Calculated properties

nitrogen substituting for oxygen in amorphous InGaZnO$_{4}$ with a low density of 4.75 g/cm³ (charge state 0, bonded neighbors of N: Ga (1.92 Å), Ga (1.92 Å), Zn (1.93 Å)) was studied in DFT-r2SCAN (remark: a learned potential made the glass), where its Bader charge of that N equals -1.17 e.